Q: What does r²SCAN+D4 give for Al8C32AsN15H32Br24 (P1)?
A: The ρ_calc is 2.66 g/cm3 and the energy above the convex hull of competing phases is 219 meV atom⁻¹.

Task: estimate the r²SCAN+rVV10 result for a (100)-oriented surface of antiperovskite Sr3SnO.
Answer: surface energy γ 1.0 J m-2

Q: What does r²SCAN give for a (100)-oriented surface of ZrSnF6 (P2/c)?
A: The surface energy γ is 0.2 J m-2.

Task: estimate the r²SCAN+rVV10 result for a (11-2)-oriented surface of Y2RhGa3 (Cm).
Answer: surface energy γ 1.4 J m-2

Task: estimate the r²SCAN result for La3SnO6 (R-3).
Answer: ΔEf -3.1 eV per atom

Task: estimate the r²SCAN result for LiGdZn2Ge2 (P-3m1) (remark: the magnetic order is undecided).
Answer: net spin moment 1.2 μB per atom

Task: estimate the r²SCAN result for a (0001)-oriented surface of V2CAs (P63/mmc).
Answer: surface energy γ 1.5 J m-2

Task: estimate the HSEsol result for TlBiS2 (R-3m).
Answer: calculated energy band gap 0.7 eV
Measurements on TlBiS2 (R-3m) find a band gap of 0.4 eV.

Task: estimate the r²SCAN result for Mn5Zn2Si (I4/mmm).
Answer: ρ_calc 7.01 g/cm3, energy above the convex hull of competing phases 64 meV atom⁻¹, cohesive energy 3.10 eV per atom and N(EF) 0.62 per eV per atom

Q: What does PBEsol give for La5Bi3 (P63/mcm)?
A: The shear modulus μ is 26 GPa and the Young's modulus of elasticity is 68 GPa.

Q: What does r²SCAN give for Hf3TiN4 (R-3m)?
A: The degree of elongation of the equilibrium particle shape is 1, the flatness of the equilibrium crystal habit is 1.01, the percentage of total facet area from the dominant form in the equilibrium morphology is 92.8 %, the Wulff-shape surface energy Σγ_hkl A_hkl/ΣA_hkl is 1.61 J m-2, the formation energy at a particle size of 5 nm is -1.717 eV per atom and the particle sphericity from the Wulff construction is 0.82.

Task: estimate the r²SCAN+rVV10, against HSE06's band edges result for interstitial Cd in Bi3AsTe6 (R3m).
Answer: depth of the donor charge transition level from the CBM 0.17 eV and ionization energy of the deepest defect level, measured from the nearer band edge 0.17 eV

Task: estimate the a fit to the RPA's screening (on r²SCAN's bands) result for GeAs2Se4 (R-3m).
Answer: range-separation parameter μ 1.23 Å⁻¹

Task: estimate the the study of adsorption in HSE06 (starting from r²SCAN's structures) result for the (0001) surface of Zr2BS (P63/mmc).
Answer: ΔE_H* (HSE06) -1.09 eV

Q: What does r²SCAN+rVV10 give for a neutral lead monovacancy in CaPb3Te4 (R-3m) (Pb-rich)?
A: The defect formation energy is 1.9 eV.

Q: What does HSEsol give for Tl24CaZn7Cl40 (I-4m2)?
A: The net spin moment is 0.0 μB per atom.

Q: What does r²SCAN give for a (11-23)-oriented surface of Zr2VAl3 (R-3m)?
A: The surface energy γ is 1.9 J m-2.

Q: What does RPA, on RPBE's structures give for a (110)-oriented surface of Al2GeS (I-42d) (sites: 1)?
A: The E_ads^RPA(CO) is -0.30 eV.

Q: What does the study of doping limits (r²SCAN+rVV10, against HSE06's band edges) give for GaSiSe (R-3m)?
A: The n-type dopability limit below the conduction-band minimum (CBM) is -0.028 eV and the p-type pinning energy relative to the VBM is -0.74 eV.

Task: estimate the r²SCAN result for NdU2Ni9 (R-3m).
Answer: ΔEf -0.3 eV per atom

Q: What does r²SCAN give for Ti8NbV15O56 (R3)?
A: The ρ_calc is 2.83 g/cm3, the energy above the convex hull of competing phases is 9 meV atom⁻¹ and the cohesive energy is 6.17 eV per atom.

Task: estimate the r²SCAN+rVV10, Reuss's bound at 300 K result for inverse perovskite La3InO.
Answer: r2SCAN Reuss-averaged bulk modulus at 300 K 69.6 GPa

Q: What does HSE06 give for diamond-cubic Ge (Fd-3m)?
A: The calculated energy band gap is 0.8 eV.

Q: What does r²SCAN give for a (001)-oriented surface of CrPd6Te2 (I4mm)?
A: The non-dissociative H2S adsorption energy with the r2SCAN functional is -0.41 eV.